Calculated properties

| Compound | Case | Method | Remark | Highest occupied level of the slab relative to the vacuum level before reaction [eV] | Slab LUMO energy vs. vacuum before the reaction step [eV] | Change in outward dipole moment per cell from the initial surface to the adsorbed products [e Å] |
|---|---|---|---|---|---|---|
| low-cristobalite SiO2(101) with 4.9 NH2 per square nanometre | etch step (*O)3Si(OH) + H2O(g) → (*O)2Si(OH)2 + *OH (H2O breaking the Si-O back bond, with a neighbouring group of the surface as the proton's relay), 1.63 nm² surface cell | r2SCAN+rVV10 | the surface is metastable, as it has a lower form | -6.13 | -0.62 | -0.01 |